DFT results

Compound; System; Method; Remark; Result
SiCl* on Rh(211); slab area 1.07 × 10⁻¹⁴ cm² per cell; RPBE//rev-vdW-DF2; -; "mean formation energy per adsorbate (0.9 per nm², against SiH4(g), HCl(g) and H2(g)) -2.98 eV; mean formation energy per adsorbate (2.8 per nm², against SiH4(g), HCl(g) and H2(g)) -2.95 eV; mean formation energy per adsorbate (3.7 per nm², against SiH4(g), HCl(g) and H2(g)) -2.77 eV; mean formation energy per adsorbate (5.6 per nm², against SiH4(g), HCl(g) and H2(g)) -2.52 eV; mean formation energy per adsorbate (7.5 per nm², against SiH4(g), HCl(g) and H2(g)) -2.33 eV; mean formation energy per adsorbate (9.4 per nm², against SiH4(g), HCl(g) and H2(g)) -2.03 eV"
Cu(111) (bare) versus SiOCH, represented by methylated amorphous SiO2 with 2.8 Si–CH3 and 1.4 OH per nm²; "initial uptake of bis(ethylcyclopentadienyl)ruthenium after the inhibitor trichloro(propyl)silane (100 Pa; a layer with a one-molecule gap in each cell wherever it stays), partial pressure of the precursor: 10 Pa"; transition-state theory on rev-vdW-DF2//r2SCAN+rVV10 (no better than guessing on published processes); "this method missed its lab check on sticking probabilities; first steps on ideal surfaces, not a film's selectivity; one patch of a glass that a learned potential made; the limits are for a further step that takes 1 s or no time; the slab may have a lower form; this approach missed its lab check on selectivity; uptake on Cu(111) may be too high; uptake on SiOCH may be too high"; "lower limit of log10 of the uptake rate on Cu(111) over that on SiOCH (150 °C) 12.1; lower limit of log10 of the uptake rate on Cu(111) over that on SiOCH (250 °C) 11.2; lower limit of log10 of the uptake rate on Cu(111) over that on SiOCH (350 °C) 8.9; upper limit of log10 of the uptake rate on Cu(111) over that on SiOCH (150 °C) 17.2; upper limit of log10 of the uptake rate on Cu(111) over that on SiOCH (250 °C) 13.0; upper limit of log10 of the uptake rate on Cu(111) over that on SiOCH (350 °C) 10.4"
gaseous CFCl2Br; name: bromodichlorofluoromethane; B2GP-PLYP-D3(BJ)//ωB97X-D3(BJ); "not checked against measurements; spin-contaminated"; anion vertical detachment energy 3.10 eV
the aqueous cleavage of the Si-C bond of Si(OH)3-CH(SiH3)2 (a cluster model of SiC or SiCO) by acid hydrolysis with H3O⁺; 3 further explicit waters, etchant at 1 mol/L, an alternative to the lowest path found, direct path with no adduct; r2SCAN-D4/SMD//B3LYP-D4; "this method missed its lab check; probably too high, as the hydronium must stay beside the bond"; Gibbs energy barrier at 25 °C (largest rise from the reactants or any minimum reached first) 161.4 kJ/mol
gaseous SbCl2Br; name: bromodichloroantimony; ωB97M-V without VV10//ωB97X-D3(BJ); not checked against measurements; mean static electronic polarizability 13.6 Å³
H/Si(111) surface, H-covered everywhere but the reaction site; reaction Br* + H* → HBr(g) (recombinative desorption) at two neighbouring top atoms (Si-Br and Ge-H), slab model with a 1.15 nm² lateral cell; transition-state theory on RPBE//r2SCAN+rVV10; "r2SCAN+rVV10 missed its lab check on barriers; a state with two lone dangling bonds may have a lower, spin-polarized form; the products lie above the transition state; the saddle may be that of another motion"; "log10 of the rate constant of crossing the barrier in s⁻¹ (400 °C) -3.8; log10 of the rate constant of crossing the barrier in s⁻¹ (600 °C) 0.3; log10 of the rate constant of crossing the barrier in s⁻¹ (800 °C) 2.9; log10 of the rate constant of crossing the barrier in s⁻¹ (1000 °C) 4.7"
gas-phase reaction MoOBr3 → MoOBr2 + Br; -; optB88-vdW//PBE0-D3(BJ); not checked against measurements; reaction enthalpy at 298 K 297.6 kJ/mol
AlCpCl adsorbed on Al-terminated RuAl(100); -; optB88-vdW//rev-vdW-DF2; the same calculation in rev-vdW-DF2 missed its lab check; formation energy (against Al(s), CH4(g), HCl(g) and H2(g)) 3.33 eV
dissociation of adsorbed Al(CH3CH(CH2)CH3)(Me-amd) into Al(CH3CH(CH2)CH3)* and Me-amd* on Al/Ir-terminated IrAl(110); Me-amd: N,N'-dimethylacetamidinate; RPBE//rev-vdW-DF2; this method puts whole depositions too far uphill; reaction energy (each species adsorbed separately) -0.13 eV
monoclinic (P21/c) ZrO2 with Al on 6.25% of the cation sites, Ge on 3.12% of the cation sites and compensating vacancies on 1.56% of the O sites; stress-free, one quasi-random Zr29Al2GeO63 cell; r2SCAN+rVV10; "not checked against measurements; the polar phase is strongly distorted"; energy relative to the polar Pca21 phase -18.4 meV per formula unit
single Mo adatom on a single pseudomorphic layer of Ag on Pt(111); -; RPBE; "not checked against measurements; the added element's arrangement is assumed"; hopping diffusion barrier in the easiest direction 0.026 eV
perovskite SrTiO3 with 4 Sr replaced by Ca in a supercell of 8 formula units; one quasi-random cell, (001) film at +3% biaxial strain, space group Pm; r2SCAN+rVV10; "not checked against measurements; for one orientation of the dopants"; mean in-plane stress (positive if tensile) 5.1 GPa
amorphous InGaZnO_x (In/Ga/Zn molar ratio 4/1/1); "In atom (bonded to 5 O; to 4 O without the defect; 2.76 Å from the defect) at interstitial H (charge -1; as a hydroxyl; nearest metals In at 2.4 Å, In at 2.5 Å, In at 2.8 Å, In at 2.9 Å and In at 2.9 Å)"; r²SCAN; "such values missed their lab check, which had only other elements; a learned potential made the glass; it may ionize in a larger cell; metals trap two of the electrons, and in HSE06 such forms are almost never as stable as charge +1; includes a lasting rearrangement of the glass"; "quadrupole coupling C_Q of ¹¹⁵In -128 MHz; field-gradient asymmetry η 0.88"
boron interstitial embedded in the layer of an unsupported 2H-MoTe2 monolayer; -; HSE; such sites, shapes and spins missed their lab check; "net spin moment (charge -1) 0.0 μB; distance from the B atom to its nearest neighbour, Mo (charge -1) 2.25 Å; Bader charge of the B atom (charge -1) -0.25 e"
beta-Si3N4; C replacing Si adjacent to Al replacing Si, charge 0, spin 1/2, about C1 symmetry, nucleus: C with 3 N at 1.35 to 1.41 Å, part of the defect, 2.58 Å from the atom with the most spin; r2SCAN on HSE06 geometries; -; net spin on the atom (in its Voronoi cell) -0.001 electrons
gas-phase dissociative ionization e⁻ + SiMe(NH2)2 → Si(NH2)2⁺ + CH3 + 2 e⁻; -; ωB97M-V//ωB97X-D3(BJ); not checked against measurements; thermochemical threshold energy at 0 K 9.80 eV